DFT results

## trigonal GaIn₂La₃ in P3̄m1, -0.75% uniaxial strain parallel to [112̄0]
GGA-PBEsol results
mean atomic volume: 28.2 Å3/atom

## orthorhombic AlInMg in Imma
r2SCAN+SOC results
mean atomic volume: 22.3 Å3/atom